Relaxed structures from a DFT study of a neutral P atom on N's site in clean GaN(11-20)

They can include metastable forms and reference structures, such as a clean host or a free molecule. Learned potentials proposed many of the starting structures, and made any amorphous part.

A slab (Ga64H16N63P), relaxed in r2SCAN+rVV10 with the first 32 atoms held:
144
Lattice="11.0051 0 0 0 10.3482 0 0 0 25" pbc="T T F"
H 1.093 2.071 6
H 6.595 2.071 6
H 4.41 4.658 6
H 9.912 4.658 6
H 1.093 7.245 6
H 6.595 7.245 6
H 4.41 9.832 6
H 9.912 9.832 6
H 4.145 2.281 6.458
H 9.648 2.281 6.458
H 1.357 4.868 6.458
H 6.86 4.868 6.458
H 4.145 7.455 6.458
H 9.648 7.455 6.458
H 1.357 10.042 6.458
H 6.86 10.042 6.458
Ga 3.668 0 7.284
Ga 9.171 0 7.284
N 3.668 1.949 7.284
N 9.171 1.949 7.284
Ga 1.834 2.587 7.284
Ga 7.337 2.587 7.284
N 1.834 4.536 7.284
N 7.337 4.536 7.284
Ga 3.668 5.174 7.284
Ga 9.171 5.174 7.284
N 3.668 7.123 7.284
N 9.171 7.123 7.284
Ga 1.834 7.761 7.284
Ga 7.337 7.761 7.284
N 1.834 9.71 7.284
N 7.337 9.71 7.284
Ga 0.894 0.03 8.864
Ga 6.396 0.03 8.864
N 0.937 1.975 8.892
N 6.439 1.975 8.891
Ga 4.608 2.617 8.867
Ga 10.111 2.617 8.865
N 4.565 4.562 8.896
N 10.068 4.561 8.892
Ga 0.894 5.203 8.866
Ga 6.396 5.203 8.867
N 0.937 7.148 8.891
N 6.439 7.148 8.89
Ga 4.609 7.79 8.865
Ga 10.112 7.791 8.864
N 4.566 9.735 8.891
N 10.069 9.735 8.89
N 9.18 7.15 10.449
N 1.826 9.738 10.449
N 7.328 9.738 10.447
Ga 3.66 0.028 10.471
Ga 9.163 0.028 10.47
N 3.678 1.978 10.455
N 9.18 1.977 10.451
Ga 1.843 2.614 10.473
Ga 7.345 2.615 10.473
N 1.825 4.563 10.452
N 7.325 4.564 10.457
Ga 3.66 5.2 10.481
Ga 9.161 5.201 10.473
N 3.677 7.15 10.45
Ga 1.843 7.788 10.471
Ga 7.345 7.788 10.469
Ga 0.914 0.026 12.044
Ga 6.416 0.027 12.041
Ga 10.092 2.613 12.046
Ga 0.912 5.2 12.047
Ga 4.589 7.786 12.045
Ga 10.093 7.787 12.043
N 0.922 1.975 12.057
N 6.423 1.976 12.056
Ga 4.589 2.614 12.053
N 4.578 4.563 12.074
N 10.081 4.562 12.058
Ga 6.412 5.2 12.055
N 0.922 7.149 12.054
N 6.423 7.149 12.05
N 4.581 9.736 12.054
N 10.086 9.736 12.052
Ga 3.669 0.028 13.645
Ga 9.171 0.024 13.642
N 3.673 1.979 13.647
N 9.171 1.974 13.634
Ga 1.835 2.611 13.65
Ga 7.336 2.613 13.649
N 1.83 4.56 13.638
Ga 9.161 5.198 13.648
N 3.671 7.144 13.634
N 9.171 7.148 13.63
Ga 1.836 7.784 13.645
Ga 7.337 7.784 13.639
N 1.836 9.735 13.632
N 7.337 9.735 13.626
N 7.324 4.563 13.652
Ga 3.665 5.195 13.671
Ga 0.913 0.027 15.209
Ga 6.418 0.031 15.201
N 0.926 1.977 15.236
N 6.431 1.981 15.235
Ga 4.593 2.608 15.238
Ga 10.092 2.612 15.214
N 10.063 4.562 15.235
Ga 0.897 5.2 15.209
Ga 6.408 5.202 15.243
N 6.428 7.148 15.222
N 0.926 7.151 15.229
Ga 4.594 7.791 15.205
Ga 10.096 7.787 15.206
N 4.582 9.739 15.227
N 10.082 9.739 15.227
N 4.568 4.563 15.287
N 3.672 1.953 16.838
N 9.168 1.97 16.827
N 1.813 4.551 16.812
N 9.175 7.133 16.816
N 3.665 7.155 16.812
Ga 7.362 7.781 16.839
N 1.833 9.726 16.825
N 7.354 9.719 16.794
Ga 3.655 0.005 16.861
Ga 9.162 0.024 16.86
Ga 1.852 2.604 16.87
Ga 7.341 2.599 16.879
N 7.315 4.552 16.868
Ga 3.629 5.21 16.898
Ga 9.15 5.188 16.873
Ga 1.844 7.782 16.865
Ga 0.736 0.143 18.203
Ga 6.263 0.097 18.184
Ga 10.266 2.729 18.207
Ga 0.734 5.316 18.21
Ga 4.77 7.894 18.201
Ga 10.264 7.904 18.197
Ga 4.72 2.59 18.324
Ga 6.325 5.325 18.323
N 6.438 1.904 18.4
N 0.929 1.953 18.416
N 10.069 4.539 18.423
N 0.926 7.127 18.412
N 6.459 7.158 18.388
N 4.577 9.707 18.411
N 10.073 9.714 18.41
P 4.303 4.644 19.131

A slab (Ga64H16N63P), relaxed in r2SCAN+rVV10 with the first 32 atoms held:
144
Lattice="11.0051 0 0 0 10.3482 0 0 0 25" pbc="T T F"
H 1.093 2.071 6
H 6.595 2.071 6
H 4.41 4.658 6
H 9.912 4.658 6
H 1.093 7.245 6
H 6.595 7.245 6
H 4.41 9.832 6
H 9.912 9.832 6
H 4.145 2.281 6.458
H 9.648 2.281 6.458
H 1.357 4.868 6.458
H 6.86 4.868 6.458
H 4.145 7.455 6.458
H 9.648 7.455 6.458
H 1.357 10.042 6.458
H 6.86 10.042 6.458
Ga 3.668 0 7.284
Ga 9.171 0 7.284
N 3.668 1.949 7.284
N 9.171 1.949 7.284
Ga 1.834 2.587 7.284
Ga 7.337 2.587 7.284
N 1.834 4.536 7.284
N 7.337 4.536 7.284
Ga 3.668 5.174 7.284
Ga 9.171 5.174 7.284
N 3.668 7.123 7.284
N 9.171 7.123 7.284
Ga 1.834 7.761 7.284
Ga 7.337 7.761 7.284
N 1.834 9.71 7.284
N 7.337 9.71 7.284
Ga 0.893 0.03 8.864
Ga 6.397 0.03 8.866
N 0.936 1.974 8.891
N 6.441 1.974 8.894
Ga 4.61 2.616 8.865
Ga 10.11 2.616 8.868
N 4.567 4.561 8.889
N 10.067 4.562 8.894
Ga 0.892 5.204 8.862
Ga 6.396 5.204 8.863
N 0.935 7.149 8.89
N 6.44 7.149 8.893
Ga 4.609 7.791 8.864
Ga 10.11 7.791 8.867
N 4.567 9.736 8.891
N 10.067 9.736 8.894
N 1.823 4.564 10.445
N 7.33 4.562 10.444
N 3.677 7.151 10.449
N 1.825 9.738 10.449
Ga 3.66 0.028 10.472
Ga 9.162 0.027 10.477
N 3.679 1.977 10.451
N 9.182 1.977 10.459
Ga 1.842 2.614 10.472
Ga 7.347 2.613 10.477
Ga 3.658 5.201 10.467
Ga 9.162 5.201 10.477
N 9.18 7.151 10.456
Ga 1.842 7.789 10.469
Ga 7.345 7.789 10.475
N 7.327 9.739 10.454
Ga 0.91 0.027 12.042
Ga 4.594 2.613 12.045
N 4.586 4.562 12.045
Ga 0.905 5.201 12.036
Ga 6.42 5.197 12.035
Ga 4.592 7.788 12.042
Ga 6.418 0.029 12.051
N 0.921 1.975 12.055
N 6.431 1.978 12.067
Ga 10.092 2.615 12.058
N 10.076 4.564 12.066
N 0.917 7.15 12.051
N 6.427 7.147 12.061
Ga 10.088 7.786 12.055
N 4.584 9.737 12.055
N 10.081 9.737 12.064
Ga 3.667 0.028 13.643
N 3.677 1.975 13.635
Ga 1.84 2.61 13.645
N 1.836 4.557 13.609
N 7.33 4.561 13.632
Ga 3.656 5.197 13.623
N 3.667 7.148 13.627
Ga 1.833 7.79 13.637
Ga 7.345 7.789 13.649
N 1.831 9.738 13.63
N 7.342 9.729 13.634
Ga 9.17 0.03 13.659
N 9.178 1.981 13.657
Ga 7.338 2.605 13.673
Ga 9.171 5.192 13.673
N 9.174 7.142 13.652
Ga 0.905 0.034 15.206
N 6.436 1.907 15.239
N 0.937 1.98 15.236
Ga 4.616 2.607 15.212
Ga 10.098 2.605 15.246
N 4.554 4.56 15.207
N 10.127 4.564 15.243
Ga 0.948 5.2 15.194
Ga 6.354 5.26 15.156
N 0.926 7.151 15.223
N 6.422 7.199 15.245
Ga 4.578 7.798 15.205
Ga 10.097 7.799 15.223
N 4.56 9.739 15.239
N 10.075 9.738 15.243
Ga 6.412 10.316 15.224
Ga 3.632 0.061 16.849
N 3.697 1.999 16.825
N 1.867 4.553 16.792
N 3.662 7.123 16.801
Ga 1.853 7.787 16.837
N 1.829 9.731 16.803
N 9.227 1.893 16.875
Ga 7.354 2.335 16.933
Ga 1.873 2.614 16.863
Ga 3.675 5.176 16.856
Ga 9.408 5.27 16.936
N 9.217 7.197 16.882
Ga 7.335 7.731 16.94
N 7.327 9.695 16.875
Ga 9.181 10.3 16.917
P 7.328 4.55 17.082
Ga 0.774 0.147 18.215
Ga 10.323 2.727 18.227
Ga 4.632 7.966 18.205
Ga 6.174 0.036 18.271
Ga 4.776 2.734 18.252
Ga 0.909 5.311 18.265
Ga 10.345 7.911 18.264
N 0.989 1.95 18.424
N 1.013 7.138 18.43
N 4.441 9.756 18.446
N 6.384 1.833 18.501
N 4.392 4.53 18.538
N 10.256 4.543 18.491
N 6.318 7.276 18.543
N 10.12 9.712 18.477
Ga 5.991 5.473 18.603

A slab (Ga64H16N63P), relaxed in r2SCAN+rVV10 with the first 32 atoms held:
144
Lattice="11.0051 0 0 0 10.3482 0 0 0 25" pbc="T T F"
H 1.093 2.071 6
H 6.595 2.071 6
H 4.41 4.658 6
H 9.912 4.658 6
H 1.093 7.245 6
H 6.595 7.245 6
H 4.41 9.832 6
H 9.912 9.832 6
H 4.145 2.281 6.458
H 9.648 2.281 6.458
H 1.357 4.868 6.458
H 6.86 4.868 6.458
H 4.145 7.455 6.458
H 9.648 7.455 6.458
H 1.357 10.042 6.458
H 6.86 10.042 6.458
Ga 3.668 0 7.284
Ga 9.171 0 7.284
N 3.668 1.949 7.284
N 9.171 1.949 7.284
Ga 1.834 2.587 7.284
Ga 7.337 2.587 7.284
N 1.834 4.536 7.284
N 7.337 4.536 7.284
Ga 3.668 5.174 7.284
Ga 9.171 5.174 7.284
N 3.668 7.123 7.284
N 9.171 7.123 7.284
Ga 1.834 7.761 7.284
Ga 7.337 7.761 7.284
N 1.834 9.71 7.284
N 7.337 9.71 7.284
Ga 0.895 0.029 8.869
Ga 6.399 0.029 8.868
N 0.937 1.974 8.894
N 6.443 1.974 8.896
Ga 4.611 2.612 8.866
Ga 10.111 2.615 8.868
N 4.572 4.556 8.872
N 10.065 4.561 8.892
Ga 0.889 5.204 8.861
Ga 6.398 5.203 8.865
N 0.937 7.15 8.894
N 6.44 7.149 8.894
Ga 4.61 7.794 8.862
Ga 10.111 7.791 8.867
N 4.567 9.738 8.892
N 10.069 9.736 8.894
N 1.825 4.564 10.443
Ga 3.661 5.2 10.433
N 3.681 7.15 10.448
Ga 3.663 0.03 10.475
Ga 9.164 0.027 10.477
N 3.681 1.977 10.455
N 9.181 1.976 10.457
Ga 1.845 2.613 10.477
Ga 7.345 2.616 10.48
N 7.321 4.564 10.454
Ga 9.152 5.201 10.47
N 9.181 7.152 10.456
Ga 1.846 7.789 10.477
Ga 7.346 7.787 10.477
N 1.828 9.739 10.459
N 7.328 9.738 10.456
N 4.577 4.558 12.006
N 10.08 4.555 12.04
Ga 0.887 5.2 12.025
Ga 4.603 7.798 12.037
Ga 0.915 0.03 12.056
Ga 6.424 0.034 12.055
N 0.927 1.976 12.065
N 6.429 1.985 12.072
Ga 4.585 2.603 12.065
Ga 10.097 2.609 12.053
Ga 6.421 5.192 12.064
N 0.922 7.149 12.061
N 6.432 7.142 12.068
Ga 10.096 7.792 12.05
N 4.595 9.734 12.052
N 10.086 9.739 12.063
Ga 3.565 5.273 13.486
N 3.658 1.893 13.626
N 1.772 4.56 13.62
N 7.404 4.557 13.628
N 3.655 7.208 13.624
Ga 7.364 7.795 13.643
N 7.354 9.732 13.632
Ga 9.186 0.028 13.664
N 9.193 1.976 13.655
Ga 1.847 2.604 13.664
Ga 7.348 2.601 13.672
Ga 9.228 5.194 13.652
N 9.198 7.146 13.652
Ga 1.81 7.795 13.667
N 1.81 9.733 13.658
Ga 3.661 10.303 13.653
Ga 0.918 0.037 15.248
Ga 10.112 2.619 15.239
Ga 6.631 5.278 15.239
Ga 10.105 7.784 15.243
Ga 6.443 10.3 15.239
N 6.477 1.89 15.251
N 0.95 1.991 15.271
Ga 4.596 2.348 15.252
P 4.538 4.567 15.335
N 10.1 4.571 15.275
Ga 0.942 5.196 15.267
N 0.943 7.148 15.275
N 6.484 7.214 15.259
Ga 4.589 7.735 15.263
N 4.573 9.708 15.276
N 10.085 9.739 15.26
N 9.188 1.969 16.849
Ga 9.165 0.027 16.893
N 3.653 1.893 16.921
Ga 1.856 2.603 16.928
Ga 7.364 2.6 16.874
N 7.396 4.547 16.884
Ga 9.193 5.191 16.931
N 9.191 7.138 16.864
Ga 1.821 7.792 16.929
Ga 7.376 7.786 16.922
N 1.814 9.727 16.875
N 7.354 9.722 16.879
Ga 3.648 10.309 16.948
N 1.77 4.557 16.961
N 3.649 7.199 16.952
Ga 3.535 5.28 17.223
Ga 6.26 0.17 18.238
Ga 6.245 5.279 18.244
Ga 0.726 0.153 18.254
Ga 4.757 2.729 18.256
Ga 10.255 2.728 18.255
Ga 0.663 5.323 18.321
Ga 4.807 7.928 18.294
Ga 10.254 7.924 18.256
N 6.445 1.98 18.427
N 6.446 7.093 18.439
N 0.919 1.958 18.47
N 10.02 4.529 18.525
N 0.906 7.133 18.484
N 4.606 9.73 18.501
N 10.06 9.731 18.46
N 4.581 4.525 18.636

A slab (Ga64H16N63P), relaxed in r2SCAN+rVV10 with the first 32 atoms held:
144
Lattice="11.0051 0 0 0 10.3482 0 0 0 25" pbc="T T F"
H 1.093 2.071 6
H 6.595 2.071 6
H 4.41 4.658 6
H 9.912 4.658 6
H 1.093 7.245 6
H 6.595 7.245 6
H 4.41 9.832 6
H 9.912 9.832 6
H 4.145 2.281 6.458
H 9.648 2.281 6.458
H 1.357 4.868 6.458
H 6.86 4.868 6.458
H 4.145 7.455 6.458
H 9.648 7.455 6.458
H 1.357 10.042 6.458
H 6.86 10.042 6.458
Ga 3.668 0 7.284
Ga 9.171 0 7.284
N 3.668 1.949 7.284
N 9.171 1.949 7.284
Ga 1.834 2.587 7.284
Ga 7.337 2.587 7.284
N 1.834 4.536 7.284
N 7.337 4.536 7.284
Ga 3.668 5.174 7.284
Ga 9.171 5.174 7.284
N 3.668 7.123 7.284
N 9.171 7.123 7.284
Ga 1.834 7.761 7.284
Ga 7.337 7.761 7.284
N 1.834 9.71 7.284
N 7.337 9.71 7.284
Ga 6.393 5.206 8.832
Ga 0.893 0.03 8.868
Ga 6.398 0.033 8.866
N 0.936 1.974 8.896
N 6.442 1.974 8.894
Ga 4.61 2.614 8.869
Ga 10.109 2.618 8.872
N 4.566 4.561 8.886
N 10.062 4.562 8.895
Ga 0.884 5.203 8.861
N 6.439 7.149 8.89
N 0.937 7.15 8.895
Ga 4.609 7.794 8.868
Ga 10.11 7.79 8.87
N 4.566 9.738 8.897
N 10.067 9.737 8.896
N 1.82 4.556 10.433
N 7.323 4.56 10.398
Ga 3.631 5.201 10.449
N 7.34 9.736 10.444
Ga 3.659 0.031 10.479
Ga 9.169 0.036 10.482
N 3.681 1.977 10.459
N 9.185 1.987 10.471
Ga 1.845 2.609 10.479
Ga 7.339 2.605 10.49
Ga 9.167 5.192 10.491
N 9.187 7.144 10.465
N 3.676 7.151 10.454
Ga 1.844 7.794 10.476
Ga 7.359 7.8 10.461
N 1.824 9.742 10.458
Ga 6.308 5.28 11.879
N 6.409 1.889 12.042
N 4.52 4.56 12.035
N 10.158 4.56 12.049
Ga 0.971 5.197 12.048
N 6.406 7.21 12.041
Ga 10.118 7.796 12.045
Ga 6.406 10.304 12.047
Ga 0.926 0.03 12.064
N 0.941 1.977 12.077
Ga 4.599 2.605 12.062
Ga 10.103 2.604 12.077
N 0.946 7.149 12.073
Ga 4.561 7.798 12.064
N 4.555 9.734 12.076
N 10.1 9.733 12.055
Ga 3.668 0.034 13.678
N 9.227 1.889 13.665
N 3.688 1.985 13.67
Ga 7.342 2.331 13.682
Ga 1.847 2.614 13.678
P 7.334 4.543 13.687
N 1.85 4.565 13.671
Ga 3.691 5.19 13.688
Ga 9.411 5.276 13.683
N 3.68 7.141 13.671
N 9.231 7.208 13.668
Ga 7.34 7.736 13.686
Ga 1.841 7.783 13.679
N 1.832 9.736 13.665
N 7.337 9.707 13.67
Ga 9.204 10.301 13.677
Ga 10.105 2.606 15.243
Ga 0.925 0.031 15.254
N 6.414 1.89 15.318
N 0.946 1.98 15.274
Ga 4.602 2.606 15.267
N 4.511 4.564 15.342
N 10.156 4.563 15.314
Ga 0.975 5.198 15.285
N 0.953 7.152 15.283
N 6.409 7.216 15.331
Ga 4.56 7.8 15.266
Ga 10.12 7.798 15.278
N 4.547 9.737 15.276
N 10.095 9.736 15.295
Ga 6.403 10.301 15.28
Ga 6.301 5.285 15.483
Ga 3.651 0.027 16.921
Ga 9.16 0.031 16.916
N 3.672 1.97 16.886
N 9.171 1.979 16.863
Ga 1.853 2.605 16.922
Ga 7.344 2.601 16.923
N 1.832 4.549 16.922
Ga 9.156 5.188 16.921
N 3.666 7.138 16.896
N 9.172 7.136 16.876
Ga 1.851 7.786 16.929
N 1.835 9.73 16.877
N 7.349 9.724 16.902
N 7.326 4.555 16.991
Ga 3.631 5.194 16.986
Ga 7.361 7.79 16.963
Ga 0.735 0.146 18.252
Ga 6.243 0.152 18.265
Ga 4.766 2.73 18.272
Ga 10.265 2.737 18.25
Ga 0.719 5.321 18.275
Ga 4.765 7.913 18.264
Ga 10.265 7.911 18.258
Ga 6.244 5.314 18.379
N 0.924 1.954 18.463
N 6.436 1.957 18.484
N 4.566 4.537 18.523
N 10.061 4.542 18.485
N 0.924 7.132 18.472
N 6.428 7.135 18.507
N 4.575 9.722 18.465
N 10.072 9.721 18.467

A slab (Ga64H16N63P), relaxed in r2SCAN+rVV10 with the first 32 atoms held:
144
Lattice="11.0051 0 0 0 10.3482 0 0 0 25" pbc="T T F"
H 1.093 2.071 6
H 6.595 2.071 6
H 4.41 4.658 6
H 9.912 4.658 6
H 1.093 7.245 6
H 6.595 7.245 6
H 4.41 9.832 6
H 9.912 9.832 6
H 4.145 2.281 6.458
H 9.648 2.281 6.458
H 1.357 4.868 6.458
H 6.86 4.868 6.458
H 4.145 7.455 6.458
H 9.648 7.455 6.458
H 1.357 10.042 6.458
H 6.86 10.042 6.458
Ga 3.668 0 7.284
Ga 9.171 0 7.284
N 3.668 1.949 7.284
N 9.171 1.949 7.284
Ga 1.834 2.587 7.284
Ga 7.337 2.587 7.284
N 1.834 4.536 7.284
N 7.337 4.536 7.284
Ga 3.668 5.174 7.284
Ga 9.171 5.174 7.284
N 3.668 7.123 7.284
N 9.171 7.123 7.284
Ga 1.834 7.761 7.284
Ga 7.337 7.761 7.284
N 1.834 9.71 7.284
N 7.337 9.71 7.284
Ga 0.868 5.202 8.845
Ga 0.894 0.032 8.87
Ga 6.405 0.037 8.872
N 0.941 1.973 8.898
N 6.447 1.984 8.907
Ga 4.604 2.601 8.882
Ga 10.114 2.609 8.871
N 4.568 4.553 8.856
N 10.068 4.552 8.877
Ga 6.408 5.194 8.884
N 0.936 7.148 8.894
N 6.449 7.141 8.903
Ga 4.624 7.802 8.854
Ga 10.113 7.796 8.867
N 4.58 9.733 8.884
N 10.068 9.739 8.896
Ga 3.554 5.28 10.318
N 3.664 1.89 10.438
N 1.766 4.56 10.432
N 7.404 4.559 10.445
N 3.662 7.211 10.436
N 7.345 9.734 10.449
Ga 9.177 0.03 10.489
N 9.2 1.977 10.472
Ga 1.853 2.604 10.486
Ga 7.357 2.604 10.5
Ga 9.223 5.198 10.476
N 9.206 7.149 10.467
Ga 1.816 7.798 10.489
Ga 7.373 7.797 10.469
N 1.8 9.734 10.47
Ga 3.652 10.303 10.474
Ga 0.915 0.034 12.078
N 6.48 1.888 12.084
N 0.94 1.985 12.089
Ga 4.596 2.331 12.081
Ga 10.105 2.615 12.077
P 4.581 4.542 12.116
N 10.102 4.565 12.092
Ga 0.936 5.192 12.087
Ga 6.656 5.278 12.08
N 0.933 7.142 12.091
N 6.485 7.209 12.086
Ga 4.595 7.738 12.085
Ga 10.1 7.784 12.078
N 4.584 9.707 12.091
N 10.085 9.736 12.085
Ga 6.451 10.301 12.076
Ga 9.185 0.026 13.687
N 3.656 1.887 13.721
N 9.192 1.975 13.674
Ga 1.846 2.601 13.7
Ga 7.348 2.602 13.676
N 1.772 4.558 13.739
N 7.409 4.558 13.714
Ga 9.228 5.194 13.716
N 9.198 7.146 13.682
N 3.652 7.209 13.73
Ga 1.807 7.795 13.7
Ga 7.364 7.793 13.712
N 1.808 9.732 13.678
N 7.352 9.731 13.696
Ga 3.659 10.301 13.716
Ga 3.557 5.28 13.92
Ga 0.913 0.03 15.27
Ga 6.42 0.036 15.262
N 0.933 1.978 15.294
N 6.432 1.988 15.273
Ga 4.583 2.605 15.27
Ga 10.098 2.608 15.266
N 10.074 4.557 15.326
Ga 0.883 5.2 15.321
Ga 6.414 5.192 15.266
N 6.434 7.143 15.283
N 0.927 7.151 15.303
Ga 4.603 7.798 15.305
Ga 10.097 7.793 15.272
N 4.587 9.736 15.313
N 10.08 9.742 15.285
N 4.566 4.562 15.395
Ga 3.656 0.025 16.941
Ga 9.154 0.021 16.919
N 3.671 1.97 16.901
N 9.168 1.965 16.877
Ga 1.85 2.607 16.936
Ga 7.351 2.609 16.915
N 1.832 4.555 16.926
N 7.326 4.554 16.893
Ga 9.141 5.193 16.942
N 3.669 7.139 16.917
N 9.168 7.14 16.883
Ga 1.85 7.781 16.939
Ga 7.35 7.778 16.923
N 1.838 9.727 16.886
N 7.337 9.725 16.877
Ga 3.651 5.192 17.022
Ga 0.732 0.144 18.261
Ga 6.247 0.144 18.258
Ga 4.771 2.73 18.282
Ga 10.259 2.729 18.262
Ga 0.718 5.317 18.293
Ga 6.241 5.312 18.283
Ga 4.772 7.913 18.286
Ga 10.26 7.908 18.263
N 0.921 1.952 18.477
N 6.442 1.953 18.465
N 10.057 4.537 18.493
N 0.92 7.129 18.484
N 6.436 7.126 18.474
N 4.578 9.723 18.49
N 10.069 9.717 18.469
N 4.58 4.535 18.558
